Computed values

Cr3Si-type Mo3Si, W_Mo defect, 16.7% W by DFT (r2SCAN) → average DOS within approximately ±0.4 eV of the Fermi level 0.447 states/eV per atom